Crystal, Symmetry, Theory, Result
Cs₂Rb₃CuSb₂, "R-3m, No. 166", r²SCAN+rVV10, E_above_hull 11 meV atom⁻¹; atomization energy per atom 2.21 eV per atom; density 4.28 g cm⁻³; formation energy per atom including spin-orbit coupling -0.492 eV per atom
Ti₆CoSe₂, "P-62m, No. 189", r2SCAN, density of states at the Fermi level 0.62 per eV per atom
Mg₂Rh₅AlB₂, "P4/mbm, No. 127", r2SCAN, shear elastic modulus 103 GPa; modulus of elasticity in tension 263 GPa; Poisson's coefficient ν 0.28; density 8.04 g cm⁻³; bulk modulus B 197 GPa; universal elastic anisotropy index 0.13
Sc6FeGe2, P-62m, r2SCAN, shear elastic modulus 51.3 GPa; modulus of elasticity in tension 127 GPa; Poisson's coefficient ν 0.23; density 4.27 g cm⁻³; bulk modulus B 79.2 GPa; universal elastic anisotropy index 0.43
Hf2VRu5B2, P4/mbm, r2SCAN, absorptive part of the interband relative permittivity at 3 eV 27; absorptive part of the interband relative permittivity at 5 eV 13
BiTa(P₂O₇)₂, "P2₁/c, No. 14", r2SCAN, non-SOC r2SCAN band gap 3.59 eV
Ba₂InSbSe₅, "Cmc2₁, No. 36", r²SCAN+rVV10, electron occupation of the 5p subshell per barium atom 6.0; centre of gravity of the occupied Ba 5p states with respect to the top of the valence band -12.71 eV; electron occupation of the 5s subshell per indium atom 1.0; centre of gravity of the occupied In 5s states with respect to the top of the valence band -6.19 eV; electron occupation of the 5p subshell per indium atom 1.6; electron occupation of the 5s subshell per antimony atom 1.9
Ruddlesden-Popper Sr₃Mn₂O₇, -, r²SCAN+U, compression modulus 152 GPa